{"compound": "Pt4NiCu5", "space_group": "C2/m", "system": "(110) surface, 10.9 Å film", "method": "HSE06 hybrid DFT", "computed band gap [eV]": 0.00}
{"compound": "orthorhombic hafnium monoboride(0 0 1) surface", "space_group": "Cmcm", "system": "thickness t = 6.4 Å", "method": "r2SCAN meta-GGA", "mean distance to the nearest neighbour [Å]": 2.099, "distance between the film's outermost nuclei [Å]": 4.944, "shortest distance between two atoms [Å]": 1.783}
{"compound": "tetragonal Nb4CuSi", "space_group": "P4/mcc", "method": "optB86b-vdW", "density of states within about 0.4 eV of the Fermi level [states/eV per atom]": 0.898}
{"compound": "cubic CuZnAs(1 1 0) surface", "space_group": "F-43m", "system": "thickness t = 6.1 Å", "method": "DFT (PBEsol)", "density of states within about 0.2 eV of the Fermi level [states/eV per atom]": 0.323}
{"compound": "rutile VO2", "space_group": "P42/mnm", "system": "Ti substituting for V, 1 in 8", "method": "r²SCAN+rVV10", "density of states within about 0.4 eV of the Fermi level [states/eV per atom]": 0.393, "spin polarisation near the Fermi level [%]": 99.48, "net spin moment of the cell [μB]": 7, "largest spin moment on one atom [μB]": 1.126}
{"compound": "triclinic Li3Tl12S2F13", "space_group": "P1", "system": "two dopants in close proximity", "method": "r2SCAN meta-GGA", "remark": "doubtful: the cells may differ in a second way, such as a distortion that only some of them made, so their differences needn't come from the stated change", "interaction energy of the pair (negative for attraction) [eV]": -3.296}
{"compound": "tetragonal CuCdHgAlSe4", "space_group": "I-4", "method": "DFT (PBEsol)", "formation energy [eV/atom]": -0.48}
{"compound": "ZrVTe4", "system": "substitutional bromine on the tellurium site (next to 1 V and 2 Zr) in a sheet, 1-in-24 replacement", "method": "HSE06 hybrid DFT", "remark": "doubtful: this k-mesh is coarse for a metal", "work function [eV]": 5.20}
{"compound": "HfSnS2", "space_group": "R-3m", "method": "r2SCAN meta-GGA", "density of states within about 0.4 eV of the Fermi level [states/eV per atom]": 0.421}
{"compound": "tetragonal YTi2Co2(1 0 0) surface", "space_group": "I4/mmm", "system": "thickness t = 16.4 Å", "method": "r2SCAN meta-GGA", "density of states within about 0.2 eV of the Fermi level [states/eV per atom]": 0.885}
{"compound": "orthorhombic ordered Hg0.25Zn0.75Se0.25Te0.75", "space_group": "Amm2", "system": "substitutional indium on the zinc site (next to 1 Se and 3 Te), 1-in-12 replacement", "method": "HSE06 hybrid DFT", "remark": "doubtful: it includes the strain energy of another functional's geometry", "substitution energy [eV]": 1.20}
{"compound": "tetragonal Ta4NbW", "space_group": "P4/mmm", "method": "MACE-MPA-0 (machine-learned potential)", "elastic constant C44 [GPa]": 38.28, "Poisson's ratio (Hill average)": 0.394, "longitudinal speed of sound in a polycrystal [km/s]": 4.271, "transverse speed of sound in a polycrystal [km/s]": 1.788, "elastic Debye temperature [K]": 230.3}